DFT results

Formula & Symmetry & Case & Theory & Remark & Result \\
\hline
Au3Ag4 & Immm, no. 71 & uniaxially strained by +2.4% along [010] & PBEsol & - & minimum optical phonon frequency ω_min at the Γ point (imaginary modes negative) 32.59 cm-1 \\
RuPt & Pmma & on the lattice of RuRh & LDA & - & theoretical E_gap 0.00 eV \\
VRh7 & Fm-3m & - & PET-OMat-S (machine-learned potential) & - & average volume per atom 13.9 Å3/atom \\
Cs4I3F & Pm-3m, no. 221 & - & LDA & - & relative permittivity ε_r (electronic contribution, averaged over directions) 2.841; direction-averaged n(0) 1.686; signed birefringence (n_ε − n_ω) 0.000 \\
WSTe & F-43m, no. 216 & - & PBEsol & - & minimum optical phonon frequency ω_min at the Γ point (imaginary modes negative) 53.15 cm-1 \\
Sc2InAl3N6 & P-3m1 & -0.8% biaxial strain in the (0001) plane & WC & - & theoretical smallest direct gap 1.810 eV \\
Y2ZnAl & P4/mmm & - & PET-OMAD-S (machine-learned potential) & without LO-TO splitting & highest-frequency Γ mode without LO–TO splitting 236 cm-1 \\
chalcopyrite CuAlSe2 & - & uniaxially strained by +2.25% along [110] & LC-ωPBE & without LO-TO splitting & highest-frequency Γ mode without LO–TO splitting 387 cm-1 \\
LaAlSi2 & P-3m1, no. 164 & - & HSE06 & - & theoretical E_gap 0.00 eV \\
Ti6N2O & P-31m, no. 162 & - & PBEsol & without LO-TO splitting & highest-frequency Γ mode without LO–TO splitting 589 cm-1 \\
Ba4Ag3AuAs2P2 & Imm2, no. 44 & - & r²SCAN & - & average distance d_avg from Au to the 3 nearest atoms 2.628 angstrom \\
Zn3Al & I4/mmm, no. 139 & - & TM & - & DOS near E_F (about ±0.2 eV) 0.304 states/eV per atom; average electron speed at the Fermi level 13.69 10⁵ m/s \\